DFT results

N3TaTi2 [R32] by rSCAN → average DOS within approximately ±0.2 eV of the Fermi level 0.743 states/eV per atom
C4Nb3Zr [R-3m] by PBEsol → average DOS within approximately ±0.2 eV of the Fermi level 0.323 states/eV per atom